First-principles data

* gas-phase bond cleavage in WClBr⁻ yielding WCl + Br⁻: ωB97M-V//ωB97X-D3(BJ) (remark: not checked against measurements; a ground state's spin is unsure; the ion may have a lower form) ΔE of dissociation at 0 K 2.50 eV
* fluorine–selenium neutral-atom pair in isolation, lowest electronic state found, relative to the separate atoms: scalar-relativistic CCSD(T) (remark: not checked against measurements) interaction energy at a separation of 0.45 Å 847.5 eV, interaction energy at a separation of 0.5 Å 623.8 eV, interaction energy at a separation of 0.6 Å 360.9 eV, interaction energy at a separation of 0.7 Å 216.4 eV, interaction energy at a separation of 0.8 Å 126.0 eV, interaction energy at a separation of 0.9 Å 71.14 eV
* HF/Ge(100) at a coverage of 4.7 HF per nm², starting from the clean p(2×2) buckled-dimer surface, 1.28 nm² cell: r²SCAN+rVV10 (remark: a rebuilt layer, which a real surface needn't reach) mean Bader charge per added hydrogen atom bonded to 1 Ge -0.28 e, mean bonded H-Ge interatomic distance, added H attached to 1 Ge 1.529 Å
* •Si≡O3 defect near the interface of SiO2 on Si-strained Si0.75Ge0.25(001), 3.6 Å into the amorphous SiO2 from interface 2, total charge 0, reaction: Si-H + HF → Si-F + H2: HISS + transition-state theory with a kT/h prefactor (remark: one path at one site in one model; the products have a lower arrangement; not checked against measurements) zero-point-corrected log10 of the reverse reaction rate in s⁻¹ at 125 °C -22.8, zero-point-corrected log10 of the reverse reaction rate in s⁻¹ at 400 °C -8.0